{"compound": "cubic TiCoPtAl", "space_group": "F-43m", "system": "+2.4% uniaxial strain parallel to [001]", "method": "LDA", "net moment [μB per atom]": 0.22}
{"compound": "tetragonal ScTiCu2", "space_group": "P4/mmm", "method": "PBEsol", "net moment [μB per atom]": 0.15}
{"compound": "monoclinic TaMnSe5", "space_group": "P21/m", "method": "BEEF-vdW", "remark": "not the ground state", "net moment [μB per atom]": 0.53}
{"compound": "spinel CuCr2Te4", "system": "up-up-down-down spin configuration", "lab value": "CuCr2Te4 (Fd-3m): saturation moment per atom = 0.71 μB (approximate value)", "method": "HSE12s", "net moment [μB per atom]": 0.00}
{"compound": "rutile vanadium(IV) oxide", "space_group": "P42/mnm", "system": "-2.25% uniaxial strain parallel to [110]", "method": "MN15-L", "net moment [μB per atom]": 0.33}
{"compound": "tetragonal BaLa2MnS5", "space_group": "I4/mcm", "system": "spin-polarized, FM", "method": "PBEsol", "net moment [μB per atom]": 0.56}
{"compound": "orthorhombic Mn3Cu", "space_group": "Pmmn", "system": "-1.5% uniaxial strain parallel to [001]", "method": "PBEsol", "remark": "doubtful", "net moment [μB per atom]": 0.21}
{"compound": "orthorhombic Co4PtCu", "space_group": "Pmm2", "method": "HSE12", "remark": "doubtful: the cell isn't fully relaxed", "net moment [μB per atom]": 1.46}
{"compound": "trigonal KCdCrBr6", "space_group": "P312", "system": "biaxially strained by +1% in the (0001) plane", "method": "PBEsol+SOC", "net moment [μB per atom]": 0.33}
{"compound": "Co5CuTi6", "space_group": "Cmmm", "system": "+1% biaxial strain in the (100) plane", "method": "r²SCAN", "net moment [μB per atom]": 0.30}
{"compound": "monoclinic AuMnS2", "space_group": "C2/c", "method": "PBEsol", "net moment [μB per atom]": 0.53}
{"compound": "Fe2Pd7", "space_group": "Fmmm", "system": "spins alternating (100) planes", "method": "r²SCAN", "net moment [μB per atom]": 0.00}
{"compound": "cubic CoPd7", "space_group": "Fm-3m", "method": "HSE06", "net moment [μB per atom]": 0.63}
{"compound": "Mn2SnPb3", "space_group": "Fmm2", "system": "-1.2% biaxial strain in the (001) plane", "method": "rev-vdW-DF2", "net moment [μB per atom]": 0.88}
{"compound": "rhombohedral KPrO2", "space_group": "R-3m", "method": "PBEsol+SOC", "net moment [μB per atom]": 0.49}
{"compound": "orthorhombic Mn6Al5Ge", "space_group": "Cmmm", "method": "PBEsol", "net moment [μB per atom]": 0.82}
{"compound": "cubic CrAu3", "space_group": "Pm-3m", "system": "+2% (001) biaxial strain, out-of-plane dimension fixed", "method": "HSE06", "net moment [μB per atom]": 1.18}
{"compound": "orthorhombic IrCo3", "space_group": "Imm2", "method": "PBEsol", "net moment [μB per atom]": 1.24}
{"compound": "tetragonal MnCoPd2Ni8", "space_group": "I4mm", "method": "r²SCAN", "net moment [μB per atom]": 1.00}
{"compound": "orthorhombic uranium(V,VI) oxide", "space_group": "Cmmm", "method": "PBEsol+SOC", "remark": "doubtful", "net moment [μB per atom]": 0.10}
{"compound": "TaVAu4Ni2", "space_group": "C222", "method": "r²SCAN", "net moment [μB per atom]": 0.38}
{"compound": "Co4PdPt", "space_group": "Cm", "method": "HSE06", "net moment [μB per atom]": 1.41}
{"compound": "L12 FePd3", "system": "2.5 GPa", "lab value": "FePd3 (Cu3Au type, Pm-3m) at ambient pressure: saturation moment per atom = 1.1 μB (polycrystal, atomically ordered, extrapolated to 0 K, magnetisation)", "method": "r²SCAN", "net moment [μB per atom]": 1.11}
{"compound": "Fe6CN2", "space_group": "P-31m", "system": "at 20 GPa", "method": "rSCAN", "net moment [μB per atom]": 1.11}